Calculated properties

Q: What does DFT-HSE06 give for B on C's site next to Be on Si's site in 4H-SiC (space group P63mc) (4H polytype, charge 0, spin 1/2, on the hexagonal site of Si and the quasi-cubic site of C, about Cs symmetry, nucleus: Si with 3 C at 1.87 to 1.90 Å and 1 B at 1.93 Å, 1.93 Å from the atom with the most spin) (remark: this charge is never the stable one; probably depends on the cell's size)?
A: The net spin on the atom (in its Voronoi cell) is 0.000 electrons, the net s spin on the atom (in its PAW sphere) is -0.001 electrons, the net p spin on the atom (in its PAW sphere) is -0.003 electrons and the net d spin on the atom (in its PAW sphere) is 0.003 electrons.

Q: What does DFT-r2SCAN give for Fe at an interstitial site in monoclinic hafnium(IV) oxide (most stable geometry for each charge state) (remark: the supercell may bias an open shell's anisotropy; not checked against measurements)?
A: The lowest principal value of the elastic dipole (positive if it expands the crystal) (charge +3, Fermi level at the valence band top) is 2.9 eV, the middle principal value of the elastic dipole (positive if it expands the crystal) (charge +3, Fermi level at the valence band top) is 9.3 eV and the highest principal value of the elastic dipole (positive if it expands the crystal) (charge +3, Fermi level at the valence band top) is 17.7 eV.